DFT results

crystal	case	method	remark	FS energy vs. lone neutral passivated center and HF(g) [eV]
silicon dangling bond with two O back-bonds and one Si back-bond near the SiO2/Si(111) interface	1.4 Å into the amorphous SiO2 from interface 1, total charge 0, reaction: Si-H + HF → Si-F + H2	HSE06	one path at one site in one model; an end point may not be fully relaxed; the products have a lower arrangement; not checked against measurements	-0.81